* N(Si)2 dangling-bond defect near the interfaces of Si3N4 with the polar faces of GaN, 3.3 Å into the amorphous Si3N4 from interface 1, the Ga face, (0001), of GaN against Si3N4, total charge 0, reaction: N• + H2 → N-H + H: HISS (remark: one path at one site in one model; not checked against measurements) energy of the initial state relative to the neutral dangling bond alone and H2 in the gas 0.43 eV, energy of the transition state relative to the neutral dangling bond alone and H2 in the gas 0.81 eV, energy of the final state relative to the neutral dangling bond alone and H2 in the gas -0.17 eV, reaction energy from separated reactants to separated products -0.34 eV
* C_2O≡Si• near the interface of SiO2 on 3C-SiC(001), 0.8 Å into the 3C-SiC from interface 1, total charge 0, reaction: Si• + H2 → Si-H + H: LC-ωPBE (remark: one path at one site in one model; may include a change elsewhere in the stack; the reactants have a lower arrangement; the same calculation in HSE06 missed its lab check) energy of the initial state relative to the neutral dangling bond alone and H2 in the gas 0.88 eV